- 3-atom Mo nanocluster on OH- and H-functionalized Si(100)-(2×1) (one of each per dimer, all OH along one edge of the row), putative global minimum, including any reaction with the surface: rev-vdW-DF2 (remark: the same calculation in r2SCAN+rVV10 missed its lab check; an atom lies within the surface; includes the cost of raising sunken adatoms to the surface; it reacts with the surface, and a lower structure may well be missing) energy gain per atom on clustering of isolated adatoms (positive if clustering is favourable) 1.21 eV
- α-quartz silicon dioxide (No. 154), Cu interstitial defect, charge 0, spin 1/2, about C2 symmetry, nucleus: O with 2 Si at 1.63 to 1.64 Å and 1 Cu at 2.15 Å, 2.15 Å from the atom with the most spin, mean of 2 alike: r2SCAN on HSE06 geometries (remark: this charge is never the stable one) ¹⁷O quadrupole coupling constant -4.86 MHz, local spin population from Voronoi analysis 0.018 electrons
- the gas-phase dissociative ionization e⁻ + TeO3 → TeO2 + O⁺ + 2 e⁻: r2SCAN-D4//ωB97X-D3(BJ) (remark: not checked against measurements) thermochemical threshold at 0 K 15.68 eV
- HF/a-InGaZnO4 (coverage 0.9 nm⁻², clean starting surface), cell area 1.16 nm²: RPBE//r2SCAN+rVV10 (remark: one patch of a glass that a learned potential made) change in the vacuum level from the unmodified surface, with potentials aligned deep in the slab -0.55 eV
- bare TiN(100), reaction Ru(chd)(CO)3 → C9H7O3Ru* + H* (by C-H scission, on the surface's metal atoms; Ru(chd)(CO)3 = tricarbonyl(1,3-cyclohexadiene)ruthenium) at a full inhibitor layer of butanal (bound by butanal → C4H7O* + ½ H2; 5.6 per nm²), less one molecule per cell,, 1.78 nm² cell: rev-vdW-DF2//r2SCAN+rVV10 (remark: not checked against measurements; its electronic state is in doubt) ETS − E(separated reactants) 1.92 eV, reaction barrier from the adsorbed state 2.38 eV, shift of the transition-state energy by the inhibitor, inhibited less uninhibited surface, each at its best site 1.78 eV
- bixbyite indium sesquioxide, Fe-for-In substitution, indium site having 6 oxygen neighbours, mean distance 2.19 Å, excess of spin-up over spin-down worth 4 μB at charge +1 and 5 μB at charge 0: HSE06 hybrid DFT (remark: the host also self-traps holes; such energies were too low in their lab check) vertical excitation energy from the VBM to the defect level, initial charge state +1 1.82 eV
- CCHCHCHCCCH2CO* dissociation into CH2CCCHCHCHC* and CO* on Rh(211): harmonic transition-state theory on rev-vdW-DF2 (remark: this method missed its lab check on barriers) log10(kf/s⁻¹) at 200 °C 10.0, log10(kf/s⁻¹) at 300 °C 10.6, log10(kf/s⁻¹) at 400 °C 11.0, log10 of the reverse reaction rate per site in s⁻¹ at unit coverages and 300 °C 1.5
- Mo(110) (clean surface), reaction [C8H17S]* + MoCl5 → Cl* + [C8H17S]MoCl4* at a full inhibitor layer of 1-octanethiol (bound by OctSH → C8H17S* + ½ H2; 5.9 per nm²), less one molecule per cell,, supercell area of 1.54 nm²: r2SCAN+rVV10 (remark: the reference layer relaxed to a lower form) Bader charge on the reacting S atom in the transition state -0.62 e, Bader charge on the reacting Cl atom in the transition state -0.62 e
- third transition state in the aqueous oxidation of the Si-Ge bond of SiH2(OH)-GeH3 (a cluster model of SiGe) by H2O2, 3 further explicit waters, etchant at 1 mol/L, multistep oxidation; at this point: Ge-O forms, Si-Ge breaks, O-O breaks and H transfer: B3LYP-D4/C-PCM distance between the central Si and the leaving Ge 2.519 angstrom, unsigned wavenumber of the imaginary mode 448 1/cm
- Lu2ReC2 (Pnma), r2SCAN structure, axes b < a < c: PBEsol + Boltzmann transport with a constant relaxation time (remark: the same calculation in r2SCAN missed its lab check on Hall coefficients for a constant mean free path) ordinary Hall coefficient R0 at 295 K in a weak field parallel to a (negative for electron-like carriers) -6.66 ×10⁻¹⁰ m³/C, ordinary RH (B ∥ b, B → 0, 295 K) 12.3 ×10⁻¹⁰ m³/C, low-field ordinary Hall coefficient RH at 295 K for B ∥ c -6.30 ×10⁻¹⁰ m³/C, ordinary ⟨RH⟩ (295 K, B → 0, orientation average) -0.221 ×10⁻¹⁰ m³/C
- V_O near the Al2O3/Al0.25Ga0.75N(0001) interface, a-Al2O3/Al0.25Ga0.75N(0001) Ga-face, interface 1, 3.6 Å into the a-Al2O3, site bonded to 3 Al, EF = E_VBM(Al0.25Ga0.75N), O2 molecule reference: HSE06 hybrid DFT (remark: one site in one model; not checked against measurements) formation energy, charge state 0 6.28 eV
- SiCl2I2 on Si-terminated tetragonal WSi2(112): detailed balance with unit sticking on RPBE//rev-vdW-DF2 (remark: the same calculation in rev-vdW-DF2 missed its lab check on binding energies; an adsorbate has partly split) log10 k_des(200 °C) in s⁻¹ 11.9, log10 k_des(300 °C) in s⁻¹ 12.6, log10 k_des(400 °C) in s⁻¹ 13.0